* Ge2Bi2S2Te3 in R3m, +1.6% biaxial strain in (0001), no Poisson relaxation: r2SCAN+rVV10 me* 0.24 m₀
* Cd2Pb3S3Se2 in R-3m: GGA-PBEsol (remark: doubtful) me* 0.16 m₀
* ScGe3O6H3 in R3m: r²SCAN me* 0.86 m₀
* gallium(III) sulfide in Cm: LMBJ me* 0.48 m₀
* SnO2 in Pbca: TPSS me* 0.18 m₀ [measured: SnO2 (rutile, P42/mnm): electron mass 0.24 m_e]
* Ga4AlP5 in R3m, +2.4% isotropic strain within the (0001) plane: r²SCAN me* 0.20 m₀
* LaY3Ge2Mo2O16 in C2, -1.5% isotropic strain within the (010) plane: r²SCAN (remark: doubtful) me* 2.23 m₀
* Ca2NiPtO6 in P-3m1: mBEEF me* 1.28 m₀